Simulation summary

α-Al2O3, pair made of zinc substituting for aluminum and yttrium substituting for aluminum, charge +1, spin 1, about C1 symmetry, nucleus: Al with 6 O at 1.83 to 2.01 Å, 1.89 Å from the atom with the most spin
functional: HSE06
quadrupole coupling eQVzz/h of ²⁷Al: -2.81 MHz
field-gradient asymmetry η: 0.27
net spin on the atom (in its Voronoi cell): -0.008 electrons
net s spin on the atom (in its PAW sphere): -0.003 electrons
net p spin on the atom (in its PAW sphere): -0.005 electrons
net d spin on the atom (in its PAW sphere): -0.001 electrons

HfO2 [Pca2_1, No. 29], pair made of silicon substituting for hafnium and aluminum substituting for hafnium, charge 0, spin 1/2, about C1 symmetry, nucleus: Si with 4 O at 1.64 to 1.67 Å, part of the defect, 2.82 Å from the atom with the most spin
functional: HSE06
remark: a lower, rearranged state exists; the electron may be partly the host's own
net spin on the atom (in its Voronoi cell): -0.004 electrons
net p spin on the atom (in its PAW sphere): -0.001 electrons
net d spin on the atom (in its PAW sphere): -0.001 electrons

wurtzite BeO [P6_3mc, No. 186], pair made of boron substituting for beryllium and boron substituting for beryllium, in its lowest form at each charge
functional: DD-r2SCAN
remark: not checked against measurements
lowest principal value of the elastic dipole (positive if it expands the crystal) (charge 0): -11.6 eV
middle principal value of the elastic dipole (positive if it expands the crystal) (charge 0): -0.1 eV
highest principal value of the elastic dipole (positive if it expands the crystal) (charge 0): 21.8 eV

H/InN(000-1), reaction GaH(g) + H* → GaH2* (insertion in a surface bond) at a surface N atom, H on three top atoms in four, 1.30 nm² cell
functional: transition-state theory on rev-vdW-DF2//r2SCAN+rVV10
remark: not checked against measurements
log10 of the rate of crossing the barrier in s⁻¹ (from the gas at 1 Torr, per free site, 550 °C): 4.5
log10 of the rate of crossing the barrier in s⁻¹ (from the gas at 1 Torr, per free site, 700 °C): 4.3
log10 of the rate constant of crossing the barrier in s⁻¹ (from the adsorbed state, 400 °C): 4.7
log10 of the rate constant of crossing the barrier in s⁻¹ (from the adsorbed state, 550 °C): 6.2
log10 of the rate constant of crossing the barrier in s⁻¹ (from the adsorbed state, 700 °C): 7.3

rock-salt MgO supercell with 1 of its 16 Mg atoms replaced by Zn, stress-free, space group Im-3m, pseudocubic axes a ≤ b ≤ c
functional: PBEsol on r2SCAN+rVV10 geometries
remark: this method missed its lab check
optical permittivity along a: 3.26
optical permittivity along b: 3.26
optical permittivity along c: 3.26

GaAs, pair made of an arsenic-site vacancy and boron substituting for gallium, charge 0, spin 1/2, about Cs symmetry, nucleus: Ga with 4 As at 2.45 to 2.47 Å, 3.63 Å from the atom with the most spin, mean of 3 alike
functional: PBEsol on HSE06 geometries
remark: this charge is never the stable one
net spin on the atom (in its Voronoi cell): 0.037 electrons

fourth transition state in the aqueous cleavage of the Si-N bond of Si(NH2)3-NHSiF3 (a cluster model of silicon nitride) by HF with H3O⁺, 3 further explicit waters, etchant at 1 mol/L, its parts already together, associative path; at this point: 4 H transfers
functional: B3LYP-D4/C-PCM
Si-N distance (bond to the leaving group): 1.826 Å
magnitude of the imaginary frequency: 571 cm-1

the reaction Al(CH3)3* → Al(CH3)2* + CH3* on Mo(321) precovered with 6.3 Br per nm², 1.11 nm² cell
functional: harmonic transition-state theory on rev-vdW-DF2
remark: this method missed its lab check on clean surfaces' barriers; an adsorbed state may be short-lived; may be too fast, as any rise to the separated fragments isn't counted
log10 of the forward rate constant in s⁻¹ (200 °C): 11.4
log10 of the forward rate constant in s⁻¹ (300 °C): 11.8
log10 of the forward rate constant in s⁻¹ (400 °C): 12.0

GaN, pair made of an interstitial hydrogen atom and tin substituting for gallium, net spin 0 μB at charge +2 and 1 μB at charge +1, in a metastable form at charge +2
functional: HISS
remark: one charge is never the lowest (negative U); the pair isn't bound at some charges; such values missed their lab check
vertical photoionization energy (electron release from charge +1): 2.85 eV
vertical emission energy if radiative (hole capture at charge +1): 1.21 eV

β-Ga2O3 [C2/m], Mg on Ga's site next to Sn on Ga's site, in its lowest form at each charge
functional: DD-r2SCAN
remark: the supercell may bias an open shell's anisotropy; not checked against measurements
lowest principal value of the elastic dipole (positive if it expands the crystal) (charge +1, Fermi level at the valence band top): 9.9 eV
middle principal value of the elastic dipole (positive if it expands the crystal) (charge +1, Fermi level at the valence band top): 12.6 eV
highest principal value of the elastic dipole (positive if it expands the crystal) (charge +1, Fermi level at the valence band top): 14.8 eV

α-cristobalite SiO2(101) surface with a single-silanol density of 4.9 nm⁻², reaction O-WCl4* + H2O2 → O-WCl3(OOH)* + HCl (co-reactant's ligand exchange; following O-H* + WCl5 → O-WCl4* + HCl; the grafted W is bonded to one O and one OH of the surface), 1.63 nm² cell
functional: RPBE//r2SCAN+rVV10
remark: r2SCAN+rVV10 missed its lab check on barriers; a lower path may exist; the saddle may be that of another motion
activation barrier (from the adsorbed state): 0.70 eV
transition-state energy (relative to the separated reactants): -0.06 eV
reverse barrier (largest rise from a minimum to a saddle): 0.41 eV
overall barrier (largest rise from any state to a later one, desorption included): 0.70 eV

initially bare W(110) after adding 14.2 O per nm², one impact of a neutral 15 eV Ar atom, incident along the normal, aimed at a point 0.1 Å from the highest atom, which is O, on a line that passes 0.11 Å from O 1.2 Å above the top and 1.60 Å from W at the top, slab at 0 K, depths below the host's highest atom, negative above it
functional: r2SCAN molecular dynamics
remark: one trajectory, not a mean
kinetic energy of the slab (at 91.1 fs): 2.72 eV
kinetic energy of the slab (at 105.8 fs): 3.26 eV
kinetic energy of the slab (at 120.4 fs): 4.12 eV
kinetic energy of the slab (at 162 fs): 3.90 eV
kinetic energy of the slab (at 327.2 fs): 4.28 eV

tetragonal GeO2, indium substituting for germanium, charge -1
functional: HSE06 (partly with r2SCAN force constants) + T-matrix
remark: not checked against measurements; the defect's scattering is probably a little low; a charged defect's resonance can depend on the cell's size
lowest resonant phonon-scattering frequency (sharp or broad, from the scattering phase shifts): 3.4 THz

AlN, pair made of oxygen substituting for nitrogen and calcium substituting for aluminum, charge +1, spin 1/2, about C1 symmetry, nucleus: O with 3 Al at 1.87 to 1.89 Å and 1 Ca at 2.20 Å, part of the defect, 3.75 Å from the atom with the most spin
functional: HSE06
principal ¹⁷O hyperfine value (smallest in size): -0.11 MHz
principal ¹⁷O hyperfine value (middle in size): 0.29 MHz
principal ¹⁷O hyperfine value (largest in size): 0.55 MHz
core-polarization part of the isotropic ¹⁷O hyperfine coupling: 0.08 MHz

O vacancy in amorphous In2O3 (in cells of 150 atoms), mean over sites
functional: HSE06
remark: a learned potential made the glass; not checked against measurements; the RPA puts such levels lower in energy; only 11 of 24 sites gave a value; leaves out sites that trap nothing, so probably too deep for the whole film; some of its traps are shallow in r2SCAN, and may ionise in a larger cell
transition level below conduction band (+2/0, with both charges kept at one site): -0.76 eV

shorted FeCAP made of (001)-oriented Pca21 ZrO2 and Mo(110) electrodes, 8 cation planes thick, bcc Mo strained to fit the film, abrupt single-domain model, polarization counted from cubic fluorite, with 1/2 O removed for each outermost cation at its top interface, polarized away from the top interface, at the interface that the polarization points toward
functional: r2SCAN+rVV10
remark: not checked against measurements; the film reconstructed here
distance from the film's outermost cations to the electrode's first plane: 2.55 Å
buckling of the electrode's first plane: 0.41 Å
Bader charge of the nearer half of the electrode: 0.51 e/nm²
mean Bader charge of the film's outermost O: -1.26 e
greatest height of the film's O beyond its outermost cations: 1.26 Å